Computed values

compound & system & theory & remark & Fermi level, counted upwards from the conduction band minimum, at which the ion takes two electrons and parts into a neutral O vacancy and a distant ion (charge +1) [eV] \\
\hline
F on O's site in amorphous InGaZnO4 (cooled at 3 K/ps) & at an O site originally bonded to Ga at 1.87 Å, Zn at 2.06 Å, In at 2.12 Å & DD-PBE0 & a learned potential made the glass; not checked against measurements; one site in one model; includes a lasting rearrangement of the glass & 0.13 \\